Computed values

Calculations on the molybdenum bromide MoBr4 [#36] with r2SCAN+U+rVV10 yield a net magnetization of 0.16 T.